With Boltzmann equation in the hybrid HSE06, we obtain for LiBiSn3Te5 in No. 160 a mean width of the phonons, as a share of their frequency, in HSE06 at 300 K of 15.3 %.
Calculations on the (2 0 -1) surface of YWN2 in No. 2 with r2SCAN+rVV10 (remark: perhaps lowered by a distortion) yield a surface energy of 1.6 J/m².
With derived from AMSET without the carriers' screening of phonons (r2SCAN's bands fitted to HSE06's, with spin-orbit coupling), and from the phonons' Boltzmann equation (r2SCAN+rVV10), we obtain for Ge2SiSe6 in No. 15 a peak figure of merit with holes at 600 K for the lattice scaled from 300 K of 0.357.
With r²SCAN, we obtain for KSi2O3N in No. 182 a volume of 14 Å³ per atom.
With r²SCAN, we obtain for ordered Cd0.8Zn0.2S in No. 82 a volume of 24 Å³ per atom.
With r2SCAN, with independent particles, we obtain for CsHgTl4 in No. 51 a film's extinction coefficient k at 193 nm of 1.30, a film's refractive index n at 193 nm of 0.69 and a thickness for an optical density of 3 at 193 nm of 89 nm.
With ensemble Monte Carlo (on r2SCAN's valleys corrected by HSE06, with an input set by hand), we obtain for CdAs2 in I4122 (bands: hse06, direction: fastest, kelvin: 300, field: 100, length: 50, height: 0.31) (remark: with an input chosen by hand) an electron mobility along the field by Monte Carlo of 750 cm²/(V s).
Calculations on Rh5Cu in No. 164 with r2SCAN, for the best-conducting or the mean polarisation yield an energy of the lowest plasmon for the best-conducting or the mean polarisation of 9.44 eV.
Calculations on Pr3NiSn7 in Amm2 with r2SCAN, from the optical spectrum yield a plasma energy of the free electrons of 3.31 eV.
Calculations on CaV2O6 in C2/m with Boltzmann equation in r2SCAN+rVV10 yield a share of the lattice thermal conductivity that is tunnelling between modes at 300 K by the Boltzmann equation in r2SCAN of 13.30 %, a ratio of the best direction's lattice thermal conductivity to the worst's at 300 K by the Boltzmann equation in r2SCAN of 3.40, a lattice thermal conductivity in its worst direction at 300 K by the Boltzmann equation in r2SCAN of 1.75 W/(m K), a mean width of the phonons, as a share of their frequency, at 300 K by the Boltzmann equation in r2SCAN of 4.47 % and a mean lattice thermal conductivity in r2SCAN with dispersion forces at 300 K of 3.59 W/(m K).
With r2SCAN+rVV10, we obtain for the (0 1 0) surface of Y3InTe2 in No. 71 a surface energy of 0.7 J/m².
With r2SCAN+rVV10, we obtain for CsBe4P3 in No. 123 a lattice thermal conductivity in its best direction at 300 K by the Boltzmann equation in r2SCAN of 14.07 W/(m K).